{"formula": "diamond cubic Si", "case": "substitutional tungsten atom (W_Si), defect charge 0, spin quantum number 1, point symmetry close to -43m (T_d)", "xc": "r2SCAN on HSE06 geometries", "net spin on all the Si atoms [electrons]": 0.48, "net spin on all the W atoms [electrons]": 1.52}